Simulation summary

α-cristobalite SiO2(101) surface with 4.9 single silanol groups per nm², band of the rock of CH3 bonded to N (mixed with the antisymmetric N-C stretch of CH3 bonded to N; bend of OH bonded to Si; the 2nd highest in wavenumber of 3 such; 10 modes per cell) at the reacting site after the step O-SiMe3* + Sn(NMe2)4 → O-Sn(NMe2)3* + SiMe3(NMe2) (earlier: SiMe3(NMe2) binds at O-H and loses NMe2 as HNMe2), 1.6 nm² supercell by r2SCAN+rVV10 (remark: not checked against measurements; the product may have lower forms) → IR intensity per cell with the field normal to the surface 120 km/mol
Ga-Zn-O in the amorphous phase (Ga:Zn at. ratio 1:1), O atom (bonded to 1 Ga and 3 Zn; 3.73 Å from the defect) at interstitial H (charge -1; as a hydroxyl; nearest metals Zn at 2.2 Å, Zn at 2.5 Å, Ga at 2.7 Å, Ga at 2.8 Å and Ga at 3.0 Å) by r²SCAN (remark: not checked against measurements; a learned potential made the glass; metals trap two of the electrons; without the cell's charged background, about 0.2 eV higher per unit of positive charge; with the core hole its sign may differ) → initial-state ΔBE(O 1s) vs. the O mean in the defect-free film -0.35 eV, ΔEB(O 1s, initial state) with respect to the same site in the defect-free cell -0.28 eV
monoclinic ZrO2 (P2_1/c), B(i) center by r2SCAN with HSE06 band edges (remark: a lower state may be missing; a further charge may be stable) → lowest charge state that is stable -3 e
β-Si3N4(0001) with 6.0 NH2 and 6.0 NH per nm², C atom (in a molecule with no bond to the surface; bonded to 3 H and C; one of 4 alike) of intact adsorbed SiH2(NEt2)2, coverage 0.67 per nm² by r2SCAN+rVV10 → d(C–H) 1.09 angstrom, d(C–C) 1.52 angstrom, z coordinate relative to the highest non-hydrogen atom of the slab without adsorbate 2.8 angstrom
In-Ga-O in the amorphous phase (In:Ga at. ratio 1:2), O atom (bonded to 1 In and 2 Ga; 2.47 Å from the defect) at an O vacancy (charge +2; the missing O was bonded to 2 In and 2 Ga; nearest metals Ga at 2.3 Å, In at 2.4 Å, Ga at 2.4 Å, In at 2.4 Å and Ga at 3.3 Å) by r²SCAN (remark: such values missed their lab check; a learned potential made the glass) → ¹⁷O quadrupole coupling C_Q (eQV_zz/h) 5.39 MHz, EFG asymmetry parameter η 0.39
near-interface V_Si at SiO2/4H-SiC(11-20), 2.3 Å into the 4H-SiC from interface 1, at a site bonded to 4 C, Fermi level at the VBM of 4H-SiC, against Si by HISS (remark: one site in one model; the defect moves or rebonds away from this site; not checked against measurements) → ΔEf, charge state -1 9.98 eV
anatase TiO2 (I41/amd), Mn on Ti's site, charge +1, spin 2, about Cs symmetry, nucleus: Ti with 6 O at 1.91 to 1.99 Å, 3.0 Å from the atom with the most spin by PBEsol on HSE06 geometries (remark: not checked against measurements; a lower, rearranged state exists; a state with opposed spins is lower; the ground state is unsure; not a gapped ground state in this method) → CQ(⁴⁷Ti) -5.40 MHz
non-crystalline Si2N2O with functional groups at areal densities of 1.7 nm⁻² (NH2), 3.4 nm⁻² (OH) and 3.4 nm⁻² (NH), etch step (*N)(*O)2SiF + HF(g) + NH3(g) → (*N)(*O)SiF2 + *OH + NH3(g) (HF breaking the Si-O back bond, with NH3 as the proton's relay), Si centre, starting bond lengths Si–F 1.59 Å, Si–O 1.62 Å, Si–O 1.62 Å, Si–N 1.70 Å, 1.62 Å bond cleaved, surface area per cell 1.18 nm² by HSE06-D3(BJ)//r2SCAN+rVV10 (remark: r2SCAN+rVV10 missed its lab check on barriers; a higher saddle may lie on the way; its edge-sharing tetrahedra may be unusually reactive; one patch of a glass that a learned potential made; one site of one small amorphous model; the saddle covers only a later part of the step; the saddle covers only part of the step; the surface is metastable, as it has a lower form) → backward activation energy Ea,b (adsorbed products as reference) 0.34 eV
HfSiO4 (I41/amd), Y on Hf's site, net spin 1 μB at charge 0 and 0 μB at charge -1 by HSE (remark: depends on the cell's size) → charge-state transition level (0/−) referenced to the VBM 0.32 eV, charge-state transition level (0/−) under the CBM 6.92 eV
PbF2 (β polymorph), (111) surface, reaction Pb* + 2 F* + 2 Al(CH3)3(g) → Pb vacancy + Pb(CH3)2(g) + 2 AlF(CH3)2(g) at a top Pb atom (originally bonded to 7 F), surface unit cell of 1.35 nm² by RPBE//r2SCAN+rVV10 (remark: r2SCAN+rVV10 missed its lab check on which materials etch; may include a rearrangement of the surface; the vacancy's form may be peculiar to r2SCAN+rVV10) → overall reaction energy per removed atom 1.90 eV
initially bare HfO2(-111) (monoclinic phase) + 10.7 HBr/nm² adsorbed, surface unit cell of 1.31 nm² by r2SCAN+rVV10 (remark: a rebuilt layer, which a real surface needn't reach; from a provisional projection) → arithmetic mean of the Br-H ICOHP over added Br atoms bonded to 1 H -6.67 eV, mean BO(Br–H) by ICOBI, added Br bonded to 1 H 0.88
freestanding (010)-oriented Hf0.5Zr0.5O2 thin film 2 cation layers thick, cut from the ferroelectric orthorhombic Pca2_1 phase, c-axis polarization, alternating hafnium and zirconium planes, uncovered surfaces by r2SCAN+rVV10 (remark: this method missed its lab check; it may have no barrier to the lower form; only metastable) → Δd_1,2/d_bulk (cation layers counted from the surface, average of both surfaces) -8.4 %